Calculated properties

| Compound | Space group | System | Theory | Energy of substitution [eV] |
|---|---|---|---|---|
| Mg4Au2Ag3 | P-3m1 | Cd substituting for Ag (14-fold site), 1 in 12 | PET-OMat-S (machine-learned potential) | 0.05 |